Compound & Space group & Case & Functional & Remark & Result \\
\hline
gas-phase reaction CH3CHCO → CH2CHCO + H & - & - & a collision-limit estimate on ωB97M(2)//PBE0-D3(BJ) with Lindemann falloff & not checked against measurements & common logarithm of an upper bound to k in s⁻¹ at 300 °C, N$_{2}$ bath gas at 100 Pa -17.7 \\
Si(100)-(2×1), with one H on each dimer atom & - & reaction B2H6 → B2H5* + H* (opening one of the surface's Si-Si bonds), 1.18 nm² cell, gas at 10 Pa & transition-state theory on HSE06-D3(BJ)//r2SCAN+rVV10 & r2SCAN+rVV10 missed its lab check on sticking probabilities; a lower path may exist; with estimated vibrations & log10 of the surface reaction rate constant relative to the adsorbed state, k in s⁻¹, T = 250 °C -16.2 \\
substrate-free HfO$_{2}$ film 6 cation layers thick, cut parallel to the (101) plane of the tetragonal P42/nmc crystal & - & indexed on a 3.6 × 3.6 × 5.2 Å cell, 1×2 cell, bare, doped with 1 Si for Hf per 89 Å² cell, dopants in the outermost cation layer & r2SCAN+rVV10 & not checked against measurements; the doped film is only metastable & average ECN of Si 3.9; average nearest-neighbor bond length of Si 1.646 angstrom; avg. Si partial charge (Bader) 3.19 e; average change in the vectors between bonded atoms far from any dopant 0.15 angstrom \\
m-ZrO$_{2}$ (P21/c) & - & lattice-matched to the polar phase's (001) plane under -2% biaxial strain, in its own preferred orientation by energy & DFT (PBEsol) & not checked against measurements & pseudocubic lattice parameter, shortest axis 4.950 angstrom; pseudocubic lattice parameter b$_{pc}$, with a$_{pc}$ ≤ b$_{pc}$ ≤ c$_{pc}$ 5.152 angstrom; long-axis lattice parameter of the pseudocubic cell 5.371 angstrom \\
Cl-loss channel forming Zn(GeH$_{3}$)⁻ in DEA to gaseous Zn(GeH$_{3}$)Cl & - & - & r2SCAN-D4//ωB97X-D3(BJ) & not checked against measurements & thermodynamic threshold energy at 0 K 3.10 eV \\
F occupying the oxygen site in a-InGaZnO$_{4}$ cooled from the melt at 3 K/ps & - & fourfold O site in the pristine host, with Zn at 1.98 Å and In at 2.15, 2.17 and 2.19 Å & DFT (r2SCAN) & a learned potential made the glass; not checked against measurements; one site in one model & O vacancy filling energy relative to ½F$_{2}$ (q = 0 empty, q = +1 filled, E$_{F}$ at the CBM, negative if exothermic) -5.52 eV; O vacancy filling energy relative to ½F$_{2}$ (q = +2 empty, q = +1 filled, E$_{F}$ at the CBM, negative if exothermic) -4.45 eV \\
NiSi2 & Fm-3m & free-standing 0.93 nm thick (111) film, 9 atomic layers, both faces Si-terminated and cut 0.78 Å above the next Ni layer & PBEsol on rescaled r2SCAN geometries & - & DOS at E$_{F}$ 0.356 states/(eV atom) \\
nitrogen substituting for oxygen in amorphous indium gallium zinc oxide (In:Ga:Zn = 10:1:1) & - & O site with Ga, Zn and In neighbors at 1.83, 1.94 and 2.13 Å in the pristine host, Fermi level at the CBM, relative to ½N$_{2}$ and ½O$_{2}$ & DFT (r2SCAN) & a learned potential made the glass; not checked against measurements, and a related check on crystals missed; one site in one model; may include the glass's own relaxation & energy required to form the defect in charge state +1 4.94 eV; energy required to form the defect in charge state -1 5.05 eV \\
gas-phase oxidative addition WCp2 + SiH2Cl2 → WH(SiHCl2)Cp2 & - & - & transition-state theory with Eckart tunneling on ωB97M-V//ωB97X-D3(BJ) & this method missed its lab check on rates; part of the path wasn't followed, so the barrier may be higher; needs a change of spin, so may be far slower; overstated, as the saddle lies below the reactants; may be far slower at low pressure; strong spin-orbit coupling is left out & triplet-channel log₁₀[k$_{∞}$(100 °C)/(cm³ molecule⁻¹ s⁻¹)] -16.4; triplet-channel log₁₀[k$_{∞}$(200 °C)/(cm³ molecule⁻¹ s⁻¹)] -16.2; triplet-channel log₁₀[k$_{∞}$(300 °C)/(cm³ molecule⁻¹ s⁻¹)] -16.0; triplet-channel log₁₀[k$_{∞}$(400 °C)/(cm³ molecule⁻¹ s⁻¹)] -15.9 \\
wurtzite-type AlN & - & (0001) layer, -2% biaxial strain, lowest polarization-inversion path found with no constraint on the path, 48 formula units & HSE06 on r2SCAN+rVV10 geometries & not checked against measurements & transition-state energy for polarization switching, relative to the initial polar state 102.7 meV per formula unit \\
gas-phase dissociative electron attachment e⁻ + ReO(NMe2) → ReO + NMe2⁻ & - & - & B2GP-PLYP-D3(BJ)//ωB97X-D3(BJ) & not checked against measurements; a ground state's spin is unsure; lacks the spin-orbit correction & thermodynamic threshold energy at 0 K 3.65 eV \\
the gas-phase reaction IrCp(CO)(PMe3) → IrCp(CO) + PMe3 & - & - & ωB97M-V//PBE0-D3(BJ) & not checked against measurements; a ground state's spin is unsure & reaction enthalpy for bond cleavage at 298 K 296.0 kJ/mol; Gibbs free energy of reaction at 298 K and 1 bar 242 kJ/mol; Gibbs free energy of reaction at 500 K and 1 bar 203 kJ/mol; Gibbs free energy of reaction at 700 K and 1 bar 166 kJ/mol \\
aqueous SiF$_{3}$-OSiH$_{3}$ + H$_{2}$F$_{3}$⁻ reaction (Si–O cleavage, SiO$_{2}$ cluster model) & - & 3 additional explicit H₂O, etchant at 1 mol L⁻¹, associative reaction path & ωB97M-V/SMD//B3LYP-D4 & this method missed its lab check & Gibbs free energy change at 25 °C on going from the separated reactants to transition state 4 (breaking of the Si-O bond) -17.7 kJ/mol; ΔG of the product complex vs. separated reactants (25 °C) -39.9 kJ/mol \\
gaseous [(LiI)2]⁺ & - & doublet, rearranged, cation of: lithium iodide dimer & ωB97X-D3(BJ) & - & Hirshfeld partial charge on each lithium atom 0.52 e; Hirshfeld partial charge on each iodine atom -0.02 e; per-atom Li Hirshfeld spin population 0.01; per-atom I Hirshfeld spin population 0.49 \\
parallel bilayer WSe$_{2}$ on the sliding pathway with initial state AbA BcB and final state AbA CaC & - & 0.5 GPa pressure applied perpendicular to the layers, first letter is the lowest site, anion sites in capitals & rev-vdW-DF2 & not checked against measurements; sensitive to the choice of valence shells & shear domain wall energy (Frenkel-Kontorova model) 1.042 eV/nm; E$_{DW}$ (tensile wall, FK model) 1.628 eV/nm; FK-model width of a tensile domain boundary 5.81 nm \\
gas-phase dissociative ionization e⁻ + GeHMeCl → GeHMe⁺ + Cl + 2 e⁻ & - & - & PBE0-D3(BJ)//ωB97X-D3(BJ) & not checked against measurements & thermodynamic threshold energy at 0 K 11.49 eV \\
reconstructed fluorinated monoclinic HfO$_{2}$($\bar{1}$11) surface bearing F, after replacement of 4.6 O atoms per nm² with 2 F each & - & reaction O(surface) + F2(g) → 2 F(surface) + 1/2 O2(g), 1.31 nm² supercell & r2SCAN+rVV10 & not checked against measurements; a rebuilt layer, which a real surface needn't reach & average ΔE of reaction over the coverage range from zero to the present coverage -4.50 eV \\
H-covered In0.25Ga0.75N(000-1) & - & reaction Mg(C5H5)2(g) + H* → MgC5H5* + C5H6(g) (exchange with a surface group; the molecule's C atom bonds to the surface group's H atom, and the rest of the molecule stays on the surface) at a surface N atom, H on three top atoms in four, 1.11 nm² cell & RPBE//r2SCAN+rVV10 & not checked against measurements; a higher saddle may lie on the way; a lower path may exist; one random arrangement of the alloy & activation barrier relative to the adsorbed state 2.43 eV; apparent activation energy (TS relative to the separated reactants) 2.65 eV; reverse barrier from the adsorbed products 2.11 eV; effective energy barrier including the desorption step (largest climb from any state to any later state) 2.65 eV \\
GaN(10$\bar{1}$0) with all top-layer Ga and N atoms singly terminated by OH and H, respectively & - & etch step *NH + HBr(g) → Br (held as an anion, near the surface but with no covalent bond to it) + *NH-H (HBr splitting its H-Br bond), cell area 0.99 nm² & rev-vdW-DF2//r2SCAN+rVV10 & not checked against measurements; other bonds change too & reaction energy from separated reactants to product -0.98 eV \\
bare Cu(100) & - & ordered monolayer of the phosphonic acid C12H27O3P (R-PO(OH)2 → RPO3H* + ½ H2, R = dodecyl) & r2SCAN+rVV10 on rev-vdW-DF2 geometries & not checked against measurements; a small difference, which magnifies errors & incremental reaction energy per added molecule (3.94 → 4.51 nm⁻², negative if exothermic) -4.2 eV \\
oxygen vacancy in a TaC(001)/m-HfO$_{2}$(001)/TaC(001) electrode stack & - & interface 1, m-HfO$_{2}$ side, 9.0 Å from the electrode's surface plane, site bonded to 3 Hf, 7.5×10¹³ /cm² & hybrid DFT (HSE06) & one site in one model; not checked against measurements & formation energy at the metal gate Fermi level, chemical potential from O$_{2}$ molecules 6.46 eV; O scavenging energy, site to electrode interstitial (negative if favorable) 7.94 eV; energy change on transferring O from this site to a pre-existing C vacancy in the gate metal (negative if favorable) 4.17 eV; energy to move O from this site to the nearer interface (negative if favorable) 2.84 eV \\
vacant O site in amorphous Ga–Zn oxide (Ga:Zn = 1:2) & - & number of atoms: 156, sample index: 6 & HSE06 + transition-state theory with r2SCAN prefactors & a learned potential made the glass; not checked against measurements & activation energy for defect diffusion (charge +2, 100–400 °C) 1.09 eV; base-10 logarithm of the diffusivity prefactor D$_{0}$ in cm²/s in the +2 charge state, 100–400 °C -1.5 \\
CoIn$_{3}$ & P4$_{2}$/mnm, no. 136 & at the r2SCAN equilibrium geometry & DFT (r2SCAN) & - & G/A (ballistic) across (001) 0.200 ×10¹⁵ S/m²; G/A (ballistic) across (100) 0.176 ×10¹⁵ S/m²; G/A (ballistic) across (110) 0.167 ×10¹⁵ S/m²; G/A (ballistic) across (101) 0.181 ×10¹⁵ S/m²; G/A (ballistic) across (111) 0.179 ×10¹⁵ S/m² \\
otherwise H-covered Si(001)-2×1 & - & reaction CH3* + H* → CH4(g) (recombinative desorption) at facing atoms of two dimer rows (Ge-CH3 and Ge-H), 2.36 nm² cell & HSE06-D3(BJ)//r2SCAN+rVV10 with a ωB97M-V cluster correction & r2SCAN+rVV10 missed its lab check on barriers; a state with two lone dangling bonds may have a lower, spin-polarized form & energy barrier measured from the start of the path 2.97 eV \\
Si-terminated C54-TiSi$_{2}$(111) with an adlayer of CHC & - & supercell area of 1.36 nm² & optB88-vdW//rev-vdW-DF2 & not checked against measurements & average formation energy per adsorbate at a coverage of 0.7 nm⁻², relative to gas-phase CH$_{4}$ and H$_{2}$ 2.93 eV; average formation energy per adsorbate at a coverage of 2.9 nm⁻², relative to gas-phase CH$_{4}$ and H$_{2}$ 2.92 eV \\
zincblende indium(III) phosphide & F$\bar{4}$3m, no. 216 & aluminum interstitial defect, charge +3, defect conc. 1E20 cm-3, w/o free-carrier scattering & PBEsol (partly with r2SCAN force constants) + T-matrix and Boltzmann transport & the same calculation in r2SCAN missed its lab check on dopants that give free carriers; the defect's scattering is probably a little low & reduction in lattice thermal conductivity at 300 K 61 %; defect-induced thermal resistivity at 300 K 31 m K/kW \\
bare TiN(100) & - & MoF6 adsorbed on a full inhibitor layer of butanal (bound by butanal → C4H7O* + ½ H2; 5.6 per nm²), less one molecule per cell,, 1.78 nm² cell, gas at 10 Pa & transition-state theory on optB88-vdW//r2SCAN+rVV10 & not checked against measurements; with estimated vibrations & log10(θ) at adsorption-desorption equilibrium for the intact molecule, 400 °C, reactions ignored 0.0 \\
diamond-cubic Ge & Fd-3m & interstitial F next to interstitial O, at the measured lattice, charge -1, atom: Ge with 1 O at 1.79 Å, 1 F at 2.13 Å and 3 Ge at 2.42 to 2.48 Å, 1.8 Å from the defect & HSE06 ΔSCF on r2SCAN geometries & such values missed their lab check; one k-point can split like atoms by about 0.3 eV; it made Ge-O's shifts about four times too small & ΔE$_{B}$(Ge 2p) relative to the perfect crystal -0.08 eV \\
non-crystalline In–Ga–Zn oxide with [In]:[Ga]:[Zn] = 1:3:6 & - & Ga atom (bonded to 4 O; 2.86 Å from the defect) at interstitial H (charge -1; as a hydroxyl; nearest metals Zn at 2.4 Å, Zn at 2.5 Å, Ga at 2.8 Å, Ga at 2.9 Å and Zn at 2.9 Å) & DFT (r2SCAN) & such values missed their lab check; a learned potential made the glass; it may ionize in a larger cell; metals trap two of the electrons, and in HSE06 such forms are almost never as stable as charge +1 & ⁷¹Ga quadrupolar coupling constant C_Q 18.4 MHz; quadrupolar asymmetry 0.59 \\
amorphous SiO$_{2}$ surface with a Si-CH$_{3}$ density of 4.1 nm⁻² & - & (dimethylamino)trimethylsilane adsorbed, surface cell area 1.45 nm² & transition-state theory on optB88-vdW//r2SCAN+rVV10 & not checked against measurements; one patch of a glass that a learned potential made; the slab may have a lower form & Arrhenius E$_{a}$ for molecular desorption at 250 °C 0.74 eV; log10 of the molecular desorption rate constant in s⁻¹ at 150 °C 8.3; log10 of the molecular desorption rate constant in s⁻¹ at 250 °C 10.0; log10 of the molecular desorption rate constant in s⁻¹ at 350 °C 11.2; log10 of the molecular desorption rate constant in s⁻¹ at 450 °C 12.0 \\
a free-standing (011) film of 5 cation layers cut from antipolar orthorhombic (Pbca) Hf0.5Zr0.5O2 & - & indexed on a 10.0 × 5.2 × 5.1 Å cell, Hf and Zr in alternate planes, bare & one-shot HSE06 on r2SCAN+rVV10 orbitals and geometries & this method missed its lab check; it may have no barrier to the lower form; only metastable; the k-mesh can miss a band edge & depth of the bulk valence band maximum below the higher of the two surface vacuum levels 7.86 eV; depth of the bulk valence band maximum below the lower of the two surface vacuum levels 7.29 eV \\
CH$_{3}$OH adsorbed on the Si-terminated (112) surface of tetragonal MoSi$_{2}$ & - & - & r2SCAN+rVV10//rev-vdW-DF2 & the same calculation in rev-vdW-DF2 missed its lab check on binding energies & G$_{ads}$ (harmonic), 10 Pa, 200 °C 0.37 eV; G$_{ads}$ (harmonic), 10 Pa, 300 °C 0.61 eV; G$_{ads}$ (harmonic), 10 Pa, 400 °C 0.84 eV \\